Calculated properties

Crystal & Symmetry & Theory & Result \\
\hline
monoclinic FeAc$_4$OS$_6$ & Cm, no. 8 & r2SCAN meta-GGA & average Fe Bader charge 0.85 e; average Ac Bader charge 2.13 e; average O Bader charge -1.47 e; average S Bader charge -1.31 e \\
C17H17NO5 & P-1 & r2SCAN+rVV10 & average C Bader charge 0.36 e; average H Bader charge 0.07 e; average O Bader charge -1.20 e; average N Bader charge -1.29 e \\